Simulation summary

| Compound | Functional | Valence offset (film less substrate) [eV] | Conduction offset (film less substrate) [eV] |
|---|---|---|---|
| P-3m1 MgI2(0001) on R-3m MgB9N(10-11) | r2SCAN+rVV10 with HSE06 band edges | -2.17 | -0.388 |